amorphous HfO2 at zero adsorbate coverage, etch step CF4(g) → CF3 (on 1 O) + F (on 1 Hf) (CF4 breaking its C-F bond), cell area 1.19 nm² by rev-vdW-DF2//r2SCAN+rVV10 (remark: not checked against measurements; one patch of a glass that a learned potential made) -> activation barrier (from the adsorbed state) 1.51 eV, transition-state energy (relative to the separated reactants) 1.21 eV, reverse barrier 3.07 eV, overall barrier (largest rise from any state to a later one) 1.51 eV
the gas-phase dissociative ionization e⁻ + Al(CF3)Cl2 → Al(CF3)Cl + Cl⁺ + 2 e⁻ by CCSD(T)//ωB97X-D3(BJ) (remark: not checked against measurements) -> thermochemical threshold energy at 0 K 17.91 eV